DFT results

| Crystal | Space group | Case | Functional | Remark | Result |
|---|---|---|---|---|---|
| LiTi2As3 | #115 | - | DFT-PBEsol | - | B0 107 GPa |
| CdZn5O6 | #25 | - | DFT-r2SCAN | without LO-TO splitting | top zone-centre optical mode 551 cm^-1 |
| double perovskite Sr2AlTaO6 | Fm-3m | - | HSEsol | - | calculated minimum vertical band gap 5.080 eV |
| SrAg3Ga2 | #191 | cell parameters taken from SrPt3Ga2 | DFT-PBEsol | doubtful | ab-plane unscreened plasma frequency 4.746 eV |
| TiRuFeGe | #216 | uniaxial strain ∥ [001]: -1.5% | HISS | - | calculated band gap 1.6 eV |
| LiVTe2 | #194 | +1% biaxial strain parallel to (0001) | DFT-r2SCAN | - | calculated minimum vertical band gap 0.440 eV |
| VPt3 | #221 | - | DFT-HSE06 | without LO-TO splitting | top zone-centre optical mode 203 cm^-1 |
| ordered Hf0.25Zr0.75B | #8 | - | MACE-MPA-0 (machine-learned potential) | - | formation enthalpy -0.7 eV/atom |
| Ta2W2Ti | #12 | - | DFT-HSE06 | - | volume per atom 17 Å³ per atom |
| NaPtPO4 | I4/mcm | - | DFT-r2SCAN | - | mass density 5.110 g/cm³; mean nearest-neighbour (NN) spacing 1.773 Å; lattice constant a 6.185 Å; c-axis lattice parameter 10.64 Å; mean bond length at the O site for 2-fold coordination 1.806 Å |
| TiMo | #65 | - | SCAN+rVV10 | - | volume per atom 16 Å³ per atom |
| La4SnSe3 | #139 | uniaxial strain ∥ [100]: +0.8% | MACE-MPA-0 (machine-learned potential) | without LO-TO splitting | top zone-centre optical mode 158 cm^-1 |